Simulation summary

Formula & Symmetry & Case & Method & Result \\
\hline
Ga$_{11}$GeIn$_{4}$P$_{4}$Sb$_{12}$ & Cm & - & r2SCAN & unit cell dimension a 12.20 angstrom; b-axis lattice constant 17.16 angstrom; cell length c 10.53 angstrom \\
InGeS3 & - & Zn substituting for In in a sheet, 1 in 8 & r2SCAN & unit cell dimension a 6.302 angstrom; vertical distance between the top and bottom atoms 3.371 angstrom; mean distance between the dopant and its 6 nearest neighbours 2.599 angstrom; change in the in-plane area per atom -0.644 % \\
beta′-MoO3 & P21/c & Re substituting for Mo (site 2 of 2), 1 in 8 & r2SCAN & unit cell dimension a 7.273 angstrom; mean distance between the dopant and its 4 nearest neighbours 1.799 angstrom; relative variation of the volume per atom -0.116 % \\
HfSi$_{4}$Ti$_{3}$ & Pmc2$_{1}$ & - & r2SCAN & unit cell dimension a 7.326 angstrom; b-axis lattice constant 5.061 angstrom; cell length c 6.623 angstrom \\
Sr2CuO2ClBr & I4mm & - & r2SCAN & unit cell dimension a 3.960 angstrom; cell length c 16.89 angstrom; mass density 4.843 g/cc; average nearest-neighbor distance 2.448 angstrom; separation of the closest pair of atoms 1.980 angstrom \\
Au$_{4}$Bi$_{3}$Sn$_{2}$ & C2/m & - & r2SCAN & unit cell dimension a 13.21 angstrom; b-axis lattice constant 4.235 angstrom; cell length c 8.863 angstrom; mass density 12.13 g/cc; average nearest-neighbor distance 2.829 angstrom; β (conventional cell) 114.2 degrees \\
C$_{2}$NiPu & Amm2 & - & PBEsol & unit cell dimension a 3.582 angstrom; b-axis lattice constant 4.501 angstrom; cell length c 5.931 angstrom; mass density 11.35 g/cc; average nearest-neighbor distance 1.834 angstrom; separation of the closest pair of atoms 1.397 angstrom \\
Nb2AlC MAX phase & P63/mmc & Pb substituting for Nb, 1 in 16 & r2SCAN & unit cell dimension a 3.114 angstrom; cell length c 14.18 angstrom; mean distance between the dopant and its 3 nearest neighbours 2.709 angstrom; relative variation of the volume per atom 2.236 % \\
AuIn$_{2}$La$_{6}$ & P$\bar{6}$2m & - & r2SCAN & unit cell dimension a 9.184 angstrom; cell length c 3.991 angstrom; mass density 7.178 g/cc; average nearest-neighbor distance 3.288 angstrom; avg. distance from Au to its 6 NNs 3.092 angstrom \\
chalcopyrite ZnSnAs2 & I-42d & Cu substituting for Sn, 1 in 10 & r2SCAN & unit cell dimension a 5.823 angstrom; cell length c 11.68 angstrom; mean distance between the dopant and its 4 nearest neighbours 2.372 angstrom; relative variation of the volume per atom -2.034 % \\
2H-S$_{2}$Ta & - & Zr at the Ta position, 1 in 8 & r²SCAN+D3(BJ) & unit cell dimension a 3.350 angstrom; cell length c 12.11 angstrom; mean distance between the dopant and its 6 nearest neighbours 2.538 angstrom; relative variation of the volume per atom 1.912 % \\
C15 TaV2 & Fd-3m & Ru substituting for V, 1 in 16 & r2SCAN & unit cell dimension a 7.104 angstrom; mean distance between the dopant and its 6 nearest neighbours 2.507 angstrom; relative variation of the volume per atom 0.104 % \\